Computed values

r2SCAN meta-GGA predicts that TaBS4 [I4_1/amd, #141] has an energy of formation of -0.69 eV/atom. r2SCAN+U gives RbVWCl6 [P3m1, #156] a volume of 30.0 Å³/atom. r2SCAN meta-GGA predicts that Li2HfV2O5 [C2/m] has a density of 6.50 g/cm³, an energy above competing phases of 46 meV/atom and a cohesive energy of 6.00 eV/atom. r2SCAN+U gives CaMg3Mn4O12 [Im-3, #204] a bulk modulus of 212 GPa.